First-principles data

crystal; space group; system; functional; remark; result; lab value
β-N4Sn3; -; (0001) face, 5.2 Å film; LAK; -; conduction band minimum below the vacuum level 5.70 eV; -
ordered LiTa0.5Nb0.5O3; R3; neutral niobium antisite on the tantalum site, 40-atom cell, from the pure elements; LDA; doubtful: it includes the strain energy of another functional's geometry; energy of formation 0.48 eV; -
AsB; P63/mmc; 2D form, 1 layer; optB88-vdW; doubtful: it includes the strain energy of another functional's geometry; ΔE_f 0.49 eV per atom; -
NiO; P42/mmc; (101) face, 9.7 Å film; PBEsol+U; -; conduction band minimum below the vacuum level 4.87 eV; NiO (Fm-3m): electron affinity = 1.8 eV
MgZnO2; R3m; (11-20) surface, 8.1 Å film; PET-OMat-S+D3(BJ) (machine-learned potential); -; γ_surf 1.45 J/m²; -
AsAuClLi; Pmmn; (010) face, 7.1 Å film; PBE+D3(BJ); doubtful; N(E) within ~0.2 eV of E_F 0.296 states/eV per atom; -
ordered TaWGe1.5Si2.5; Pm; -; PBEsol; -; N(E) within ~0.4 eV of E_F 0.257 states/eV per atom; -
C2MnNb4S4; P2/m; bromine substituting for sulfur (4-fold site), 12.5% Br; PBEsol; -; "lattice parameter a 5.721 Å; unit-cell edge length b 3.291 Å; lattice parameter c 8.897 Å; avg. dopant–NN distance (4 neighbors) 2.716 Å; relative variation of the volume per atom 6.856 %"; -
wurtzite AlP; P63mc; (10-10) face, 10.1 Å film; MS2; -; conduction band minimum below the vacuum level 3.76 eV; -
ordered In0.2Ga0.4Al0.4N; Cm; neutral missing nitrogen atom (next to 3 Ga and 1 In), 30-atom cell; mBJ; -; largest local spin magnetic moment μ_spin 0.102 Bohr magnetons; -
CsCl-type AuCs; -; (110) face, 6.2 Å film; PBE; -; "average nearest-neighbor distance ⟨d_NN⟩ 3.646 Å; film thickness (nucleus to nucleus) 3.099 Å; shortest interatomic contact 3.646 Å"; -
ordered Ta0.6Nb0.4C; C2/m; neutral nitrogen interstitial, 30-atom cell, from the pure elements; PBE; doubtful: it includes the strain energy of another functional's geometry; energy of formation 4.23 eV; -
ordered Cd0.2Zn0.8S; R3m; (11-20) face, 7.7 Å film; PBE; doubtful: it includes the strain energy of another functional's geometry; γ_surf 0.43 J/m²; -
Fe2CoNi; Pmmm; (110) surface, 5.9 Å film; LDA; -; net magnetization 1.65 μ_B/atom; -
ordered Na0.5Li0.5CuO2; P-1; -; PBE; doubtful; orientationally averaged effective hole mass (harmonic average) 3.041 m_e; -
WSTe; R3m; sheet, 4 layers; r²SCAN+D3(BJ)-ATM; doubtful; electron work function 5.84 eV; -